Calculated properties

At the CHGNet 0.3.0 (machine-learned potential) level, the indium gallium nitride In3GaN4 in Pm (+2.4% shear, axes [010] and [100]) shows a ΔE vs. the undeformed cell of 0.770 meV atom⁻¹ and a shear stress of 0.667 GPa.
At the PET-OMAD-S+D3(BJ) (machine-learned potential) level, MgCd2Zn3Se6 in P31m (+2.4% uniaxial strain along [1-100]) shows a ΔE vs. the undeformed cell of 2.060 meV atom⁻¹ and a uniaxial stress σ (positive in tension) of 1.146 GPa.
According to PET-OMat-S (machine-learned potential), GeIr2Si2 in I4/mmm ((001) plane strained biaxially by +1.5%) has a ΔE vs. the undeformed cell of 5.636 meV atom⁻¹ and an average in-plane stress (σ_xx + σ_yy)/2 (tensile > 0) of 3.476 GPa.
According to PET-MAD-S 1.6 (machine-learned potential), a free-standing 2D crystal of stannic sulfide (SnS2) (+3% in-plane biaxial strain) has a ΔE vs. the undeformed cell of 20.50 meV atom⁻¹ and a mean in-plane stress (σ_xx + σ_yy)/2 (negative in compression) of 2.650 N/m.
At the GGA-PBEsol level, chalcopyrite CuInSe2 in I-42d (-1.5% biaxial strain in the (001) plane) shows a ΔE vs. the undeformed cell of 2.177 meV atom⁻¹ and an average in-plane stress (σ_xx + σ_yy)/2 (tensile > 0) of -0.984 GPa.
According to Stillinger-Weber (force field), wurtzite cadmium(II) telluride in P6_3mc (+0.5% [1-100] uniaxial strain) has a ΔE vs. the undeformed cell of 0.110 meV atom⁻¹ and a uniaxial stress σ (positive in tension) of 0.202 GPa.
At the EAM (force field) level, the Ag-Cu-Al compound Ag2Cu2Al in Immm ((100) plane strained biaxially by +2.4%) shows a ΔE vs. the undeformed cell of 9.534 meV atom⁻¹ and an average in-plane stress (σ_xx + σ_yy)/2 (tensile > 0) of 4.070 GPa.
At the SevenNet-l3i5 (machine-learned potential) level, Ge3Si2 in R3m (+3% (100) biaxial strain, out-of-plane dimension fixed) shows a ΔE vs. the undeformed cell of 20.11 meV atom⁻¹ and an average in-plane stress (σ_xx + σ_yy)/2 (tensile > 0) of 4.442 GPa.